Calculated properties

Crystal & Symmetry & System & Theory & Remark & Result \\
\hline
tetragonal As4 Cd1 Ge2 Mg1 & I-4, No. 82 & (110) slab, terminated by As over CdGe and, on the other side, terminated by As over MgGe & r²SCAN+rVV10 & - & mean surface energy 0.75 J/m²; mean tensile surface stress averaged over directions 0.8 N/m \\
triclinic Ag4 Hg3 Se9 Sn2 & P1, No. 1 & Se vacancy, site 1a at -0.04 0.34 0.41 & HSE06 & further charges may be stable & transition level above valence band (+2/0) 0.23 eV; transition level below conduction band (+2/0) 0.77 eV \\
monoclinic Cu1 O3 Ta1 & C2/m, No. 12 & (110) slab, terminated by O over O and Cu, from the bulk band edges & HSE06 & - & electron affinity 3.9 eV \\
tetragonal Fe1 Mo1 Ta4 & P4/mmm, No. 123 & (100) slab, terminated by Ta$_2$Mo over Ta$_2$Fe and, on the other side, terminated by Ta$_2$Fe over Ta$_2$Mo & r2SCAN & - & mean surface energy 3.17 J/m²; mean tensile surface stress averaged over directions 2.2 N/m \\
γ-Ge$_3$N$_4$ & - & Nd incorporated on the Ge sublattice, site 8a at 0.12 0.12 0.12 & HSE06 & 4f levels left out & transition level above valence band (+3/-1) 0.85 eV; transition level below conduction band (+3/-1) 2.59 eV \\
FePdTeO6 & P42nm & (101) surface, ending in O over Pd, from the bulk band edges & r2SCAN & - & electron affinity 5.7 eV \\
rock-salt TaC & - & B interstitial migration & r2SCAN & - & migration barrier (in all three dimensions) 1.30 eV \\
R-phase BiFeO$_3$ & - & neutral Fe vacancy, Fe-rich & r²SCAN+U & - & change of net moment 4 μB \\
chalcopyrite In$_{0.5}$Ga$_{0.5}$P & - & (110) slab, terminated by P over InGa & r2SCAN & - & empty surface states below conduction bottom 0.10 eV; tensile surface stress averaged over directions 0.5 N/m \\
orthorhombic Ag1 As1 O4 Sr1 & Cmcm, No. 63 & - & r²SCAN with HSE06 band edges & only lower bounds & n type limit below conduction band 1.37 eV \\
orthorhombic Bi2 La4 S9 & Pnma, No. 62 & (001) slab, terminated by S over Bi & r²SCAN+rVV10 & - & surface energy 0.8 J/m2 \\
SmCrS3 & Pnma & (100) surface, ending in S over Sm & r2SCAN & - & surface energy 0.7 J/m2 \\
3R-CaGe$_2$ & - & (10-14) slab, terminated by Ge over Ca & r2SCAN & - & surface energy 0.8 J/m2 \\
orthorhombic ordered Cd$_{0.25}$Zn$_{0.75}$O & Pmn2$_1$, No. 31 & Li incorporated on the Cd sublattice & DD-RSH-CAM & further charges may be stable & transition level above valence band (0/-1) 1.15 eV; transition level below conduction band (0/-1) 1.96 eV \\
tetragonal Cd1 Ge2 Y2 & P4/mbm, No. 127 & (100) slab, terminated by Cd over Ge & r2SCAN & - & work function 4.2 eV \\
Sc6Pd5Ge & Immm & (001) surface, ending in Sc2Pd2 over Sc2PdGe & r2SCAN & - & work function 3.6 eV \\
TiSn7O16 & Immm & Ti vacancy, in the growth that favours it most & r²SCAN with HSE06 band edges & - & formation energy with Fermi level at valence band top (charge -4) 16.41 eV \\
tetragonal Be1 Hg1 Te2 & I-42d, No. 122 & interstitial Te & r²SCAN+rVV10 with HSE06 band edges & - & unpaired electrons (charge +2) 0.00; unpaired electrons (charge +1) 1; unpaired electrons (charge 0) 0.00; unpaired electrons (charge -2) 0.00 \\
h-BN & P6$_3$/mmc, No. 194 & B-on-N antisite defect paired with Al incorporated on the B sublattice & HSE06 & Al_B–B_N(+4) may not be converged; B_N(+1) may not be converged & binding energy (positive if they attract) (Fermi level at the valence band's top) 3.28 eV \\
monoclinic As3 P1 Sn2 Zn2 & C2, No. 5 & - & r²SCAN+rVV10 & - & calculated band gap 0.6 eV \\
tetragonal Be1 Ge1 P2 & I-42d, No. 122 & (101) slab, terminated by half a plane of P over Be & r2SCAN & - & mean surface energy 1.28 J/m²; empty surface states below conduction bottom 0.42 eV; mean tensile surface stress averaged over directions 2.7 N/m \\
AgCu2SbS4 & I-42m & - & r2SCAN & - & volume 21 Å³/atom \\
cubic Ge1 Ir1 Mn1 Ti1 & F-43m, No. 216 & (100) slab, terminated by half a plane of MnIr over TiGe & r2SCAN & - & outer atoms move out from slab middle (Mn) -0.27 Å; outer atoms move out from slab middle (Ir) -0.26 Å \\
orthorhombic K3 Na2 P3 Sn1 & Cmce, No. 64 & Sn vacancy & r²SCAN+rVV10 with HSE06 band edges & further charges may be stable & unpaired electrons (charge +2) 0.00; unpaired electrons (charge +1) 1; unpaired electrons (charge 0) 0.00 \\
bixbyite In2O3 & Ia-3 & C on O's site next to F on O's site & r2SCAN & - & lowest energy found relative to the nearest pair (charge -1, 4.13 Å apart) 0.51 eV; lowest energy found relative to the nearest pair (charge -1, 4.33 Å apart) 0.61 eV; lowest energy found relative to the nearest pair (charge -1, 4.37 Å apart) 0.58 eV; lowest energy found relative to the nearest pair (charge -1, 4.5 Å apart) 0.55 eV; lowest energy found relative to the nearest pair (charge -1, 4.54 Å apart) 0.63 eV; lowest energy found relative to the nearest pair (charge -1, 4.64 Å apart) 0.66 eV \\
monoclinic Cl6 Dy1 Na3 & P2$_1$/c, No. 14 & Mg incorporated on the Dy sublattice & r²SCAN+rVV10 with HSE06 band edges & - & unpaired electrons outside 4f shells (charge +1) 0.00; unpaired electrons outside 4f shells (charge 0) 1; unpaired electrons outside 4f shells (charge -1) 0.00 \\
tetragonal B4 Ru4 Y1 & I4$_1$/acd, No. 142 & (101) slab, terminated by Ru over B & r2SCAN & - & work function 4.3 eV \\
orthorhombic La1 Te3 Y1 & Cmcm, No. 63 & - & r²SCAN+rVV10 with HSE06 band edges & - & p type limit above valence band -0.69 eV; n type limit below conduction band -1.05 eV \\
monoclinic Cs1 F1 O3 S1 & P2$_1$/c, No. 14 & (010) slab, terminated by OF over Cs, from the bulk band edges & r2SCAN & - & ionization energy 7.4 eV \\
Ti6NbZn5 & Cmmm & (001) surface, ending in 3 Ti over NbZn2 and, on the other side, ending in 3 Zn over 3 Ti & r2SCAN & - & mean surface energy 1.88 J/m²; mean tensile surface stress averaged over directions 2.3 N/m \\
β-Zn2V2O7 & C2/m & (010) surface, ending in Zn over 2 O, from the bulk band edges & HSE06 & - & electron affinity 4.7 eV \\
rhombohedral H1 Pa1 Se2 & R3m, No. 160 & - & r²SCAN+rVV10 & - & energy of formation -1.3 eV/atom \\